First-principles data

tetragonal ZrNbSi2As2 (P4mm, tetragonal), W on the Zr site (W_Zr), site fraction 1/4
functional: r2SCAN
cell length a: 3.533 Å
unit-cell parameter c: 8.040 Å
⟨d⟩ from the doped site to its 9 NNs: 2.700 Å
relative change in mean atomic volume: -2.314 %

cubic BaIrGe (P2_13, cubic), (001) surface, 10.1 Å thick film
functional: HSE06
DOS within ~0.2 eV of E_F: 0.358 states/eV per atom

rhombohedral LaPd2Ga (R-3m, rhombohedral)
functional: rev-vdW-DF2
remark: doubtful: it includes the strain energy of another functional's geometry
heat of formation: -0.82 eV per atom

trigonal SrCaZn2Si2 (P-3m1, trigonal), neutral vacant Si site (Va_Si), 24-site supercell, all Δμ = 0 relative to the elemental phases
functional: PET-OMAD-S (machine-learned potential)
energy of formation: 1.96 eV